First-principles data

Sc4OsCl4 in C2/c, no. 15 by r2SCAN+SOC => r²SCAN bandgap including SOC 0.73 eV